With rev-vdW-DF2, we obtain for PdIF (space group No. 7) a calculated density of 6.71 g/cm3 and a decomposition energy (negative if stable) of 37 meV/atom.

With GGA-PBEsol, we obtain for Be$_2$NaRbF$_6$ (space group No. 4) a cell volume per atom of 15.1 A^3/atom.

With r2SCAN+rVV10, we obtain for Mo$_3$CsTe$_3$ (space group No. 176) a cell volume per atom of 29.2 A^3/atom.

Calculations on VZr$_5$Sb$_3$ (space group No. 193) with r2SCAN meta-GGA yield a total magnetic moment per atom of 0.00 μ_B/atom.

With r2SCAN+rVV10, we obtain for Fe$_2$MoNa$_4$As$_4$ (space group No. 121) a formation energy per atom of -0.42 eV/atom.

Calculations on Be2PtS3 (space group P-4m2) with HSE06 hybrid DFT yield a theoretical min. direct gap of 2.03 eV.

Calculations on Cs5BiCrO3 (space group Cmcm) with r2SCAN meta-GGA yield a total magnetic moment per atom of 0.00 μ_B/atom.

With HSE06 hybrid DFT, we obtain for Cs3BAsP (space group Cc) a theoretical min. direct gap of 2.38 eV, a calculated density of 3.67 g/cm3 and a decomposition energy (negative if stable) of -1 meV/atom.

With r2SCAN meta-GGA, we obtain for PdFe$_3$Sm$_4$O$_{12}$ (space group No. 14) (remark: 4f moments left out) a maximum on-site magnetic moment of 3.77 Bohr magnetons, a magnetic polarization J of 0.00 T and an energy by which FM order is favored over the best competing order of -176 meV per magnetic atom.

With GGA-PBE, we obtain for ReBe2 (space group Fd-3m) a bulk elastic modulus of 244 GPa.

With HSE06 hybrid DFT, we obtain for Hg$_4$AsCl$_4$ (space group No. 12) a theoretical min. direct gap of 2.30 eV.

Calculations on LaKGeS$_4$ (space group No. 4) with r2SCAN meta-GGA yield a calculated density of 3.31 g/cm3, a decomposition energy (negative if stable) of -34 meV/atom and a cohesive energy of 4.43 eV/atom.

With r2SCAN meta-GGA, we obtain for TiMn6Ga2Ge4 (space group P6/mmm) a cell volume per atom of 14.1 A^3/atom.

With PBEsol+DMFT at 600 K, we obtain for MnB$_2$O$_4$ (space group No. 7) (double counting: following, kelvin: 600) a magnetic-ion share of the DMFT DOS at the gap edge where that share is smaller (0 if gapless or if a wide band sets the gap) of 0.0 % and a mean persistent Mn moment (DMFT) of 4.9 Bohr magnetons.

Calculations on Cd$_4$CsS$_4$Br (space group No. 156) with HSE06 hybrid DFT yield a theoretical bandgap energy of 2.37 eV.

Calculations on Lu$_2$Ba$_3$O$_6$ (space group No. 139) with r2SCAN meta-GGA yield a cell volume per atom of 18.0 A^3/atom.

Calculations on Co$_3$Ta$_3$SiB$_2$ (space group No. 189) with the learned potential PET-OMATPES, at its own relaxed structure and not DFT's yield a MLIP-relaxed volume of 11.80 A^3/atom, a formation energy from a machine learning potential at its own optimized geometries of -0.535 eV/atom and a MLIP energy above competing phases (MLIP-relaxed structures) of 84 meV/atom.

With r2SCAN meta-GGA, we obtain for Ru$_2$La$_3$N$_6$ (space group No. 139) a formation energy per atom of -0.85 eV/atom.

Calculations on InTlTe$_2$ (space group No. 131) with GGA-PBE yield a calculated density of 6.55 g/cm3, a decomposition energy (negative if stable) of 58 meV/atom, a cohesive energy of 2.60 eV/atom and an electronic density of states at the Fermi level N(E$_F$) of 0.17 per eV per atom.

Calculations on CuCaP (space group No. 194) with HSE06 hybrid DFT yield a calculated density of 3.99 g/cm3.

Calculations on CuGaO2 (space group Pna21) with r2SCAN meta-GGA yield a total magnetic moment per atom of 0.00 μ_B/atom.

Calculations on PdCdK$_2$F$_6$ (space group No. 225) with r2SCAN meta-GGA yield a cell volume per atom of 16.3 A^3/atom.

Calculations on FeRb$_2$F$_7$ (space group No. 139) with r2SCAN+U yield a formation energy per atom of -2.35 eV/atom.

With GGA-PBE, we obtain for NdNiGa (space group P-62m) a cell volume per atom of 19.3 A^3/atom.

Calculations on HeLiBr (space group No. 186) with HSE06 hybrid DFT yield a theoretical bandgap energy of 7.48 eV.

Calculations on Mn$_7$Br$_{13}$ (space group No. 1) with r2SCAN+U+rVV10 yield a theoretical bandgap energy of 1.05 eV.

Calculations on CdMn3O4 (space group P63mc) with r2SCAN+U yield a formation energy per atom of -1.78 eV/atom.

Calculations on PtAgRb$_2$Br$_6$ (space group No. 2) with HSEsol yield a theoretical bandgap energy of 0.47 eV.

Calculations on AgBaGdTe3 (space group Cmcm) with GGA-PBE yield a cell volume per atom of 33.3 A^3/atom.

With r2SCAN+U, we obtain for NiIrO4 (space group Cmmm) a maximum on-site magnetic moment of 1.60 Bohr magnetons, a magnetic polarization J of 0.00 T, an abs(P(E$_F$)) of 0.0 % and an energy by which FM order is favored over the best competing order of -11 meV per magnetic atom.

In the lab, ScAl2 (Fd-3m) shows a formation enthalpy of -141.6 kJ/mol (reaction calorimetry). Calculations on ScAl2 (space group P63/mmc) with GGA-PBE yield a formation energy per atom of -0.48 eV/atom.

With GGA-PBE, we obtain for V$_{11}$MgH$_8$ (space group No. 123) a calculated density of 5.29 g/cm3, a decomposition energy (negative if stable) of 103 meV/atom, a cohesive energy of 4.00 eV/atom and an electronic density of states at the Fermi level N(E$_F$) of 0.54 per eV per atom.